First-principles data

r²SCAN predicts that Ni3Pt2 [P4mm] has a largest site-resolved magnetic moment of 0.96 μ_B, a saturation magnetisation μ_0M_s of 0.59 T, an absolute DOS spin polarization at EF of 71 % and a magnetic energy difference ΔE = E_other − EFM (lowest-energy other order) of 4 meV per magnetic atom.